Simulation summary

| Compound | Symmetry | Theory | Result |
|---|---|---|---|
| Ce2YSc3P6 | C2/m | r²SCAN | magnetisation 0.067 T; spin polarisation at Fermi level 81 % |
| U2ZrS6 | C2/m | r2SCAN+rVV10 | magnetisation 0.20 T |